Simulation summary

crystal	system	theory	remark	Fermi contact term for ¹¹⁵In [MHz]	¹¹⁵In A-tensor principal value (smallest by absolute value) [MHz]	second-strongest principal hyperfine coupling to the indium-115 nucleus [MHz]	largest-magnitude principal value of the ¹¹⁵In hyperfine tensor [MHz]
low-density a-InGaZnO4 model with ρ = 4.75 g·cm⁻³	In atom (neighbours O at 2.05, 2.08, 2.09 and 2.13 Å; H at 2.33 Å; nearest metal Ga at 3.08 Å; 2.27 Å from the defect) at an O vacancy holding one H (charge 0; as H on metal; the missing O was bonded to 2 In and 1 Ga; nearest metals Ga at 1.8 Å, In at 2.3 Å, Zn at 2.9 Å, In at 3.0 Å and Ga at 3.1 Å)	r2SCAN	not checked against measurements; a learned potential made the glass; this method's Ga and In couplings were 30 to 70% too small in two measured radicals; the isotropic part lacks core polarization; this form is never the stable one in HSE06	88.8	87.1	87.4	92.0